Calculated properties

cubic MnPtAs [#216]; PBEsol (remark: without LO-TO splitting); ω_max(Γ) 206 1/cm
InGa2BN4 [Cm], at 20 GPa; HSE06@PBE; theoretical energy band gap 2.5 eV
tetragonal SrZnSi₃ [#107], on the lattice of SrAuSi3; PBE (remark: doubtful); N(E) within ~0.2 eV of EF 0.325 states/eV per atom
α-PbO [P4/nmm]; LDA (remark: without LO-TO splitting); ω_max(Γ) 420 1/cm
Ti2GaAl [P4/mmm], +1.5% biaxial strain in the (001) plane; LDA; volume per atom 15 Å3/atom
Ta3N5 [Imm2], -3% biaxial strain in the (001) plane; PBEsol; theoretical energy band gap 1.0 eV
Co2Pt5IrSi8 [Cm]; PBEsol; N(E) within ~0.4 eV of EF 0.224 states/eV per atom
zincblende GaP [#216], +2% biaxial strain in the (110) plane, other dimensions held; PW91; softest optical mode frequency at q = 0 (negative if unstable) 330.9 1/cm